DFT results

a monoclinic Ba₆NO₃F₂(010) slab (C2/m, no. 12) (5.9 Å film) was studied in r2SCAN, where its density of states within about 0.2 eV of the Fermi level equals 0.339 states/eV per atom.
Within r²SCAN+SOC, a tetragonal Nb₅Ga₃(101) slab (I4/mcm, no. 140) (9.0 Å film) is found to have a density of states within about 0.2 eV of the Fermi level of 0.840 states/eV per atom.
A (110) film of RhPdZnGa (about 8 Å thick, with Cd for the outermost Ga) was studied in rev-vdW-DF2 (remark: doubtful), where its density of states within about 0.2 eV of the Fermi level equals 0.454 states/eV per atom.
Within HSE06, a monoclinic Au₂Ga₅(001) slab (C2/c, no. 15) (4.9 Å film) (remark: doubtful) is found to have a density of states within about 0.2 eV of the Fermi level of 0.354 states/eV per atom.